WReS3Te (P21/m), sheet, 2 layers by DFT-r2SCAN → density of states within about 0.2 eV of the Fermi energy 0.417 states/eV per atom